Calculated properties

The reaction O-SiH2(NMe2)* + NH3 → O-SiH2(NH2)* + HNMe2 (co-reactant's ligand exchange; following O-H* + SiH2(NMe2)2 → O-SiH2(NMe2)* + HNMe2; the grafted Si is bonded to one O of the surface) on α-cristobalite SiO2(101) surface with 4.9 single silanol groups/nm² (cell area 1.63 nm²) was studied in transition-state theory on HSE06-D3(BJ)//r2SCAN+rVV10 with a CCSD(T) cluster correction (remark: r2SCAN+rVV10 missed its lab check on barriers; a higher saddle may lie on the way), where its log10 of the barrier-crossing rate in s⁻¹ per vacant site from the gas phase at 100 °C and 1 Torr equals -4.3, its log10 of the barrier-crossing rate in s⁻¹ per vacant site from the gas phase at 200 °C and 1 Torr equals -3.4, its log10 of the barrier-crossing rate in s⁻¹ per vacant site from the gas phase at 300 °C and 1 Torr equals -2.7, its log10 of the barrier-crossing rate in s⁻¹ per vacant site from the gas phase at 400 °C and 1 Torr equals -2.3, its log10 k for the surface reaction of the adsorbed reactant (k in s⁻¹, 100 °C) equals -0.8 and its log10 k for the surface reaction of the adsorbed reactant (k in s⁻¹, 200 °C) equals 1.6.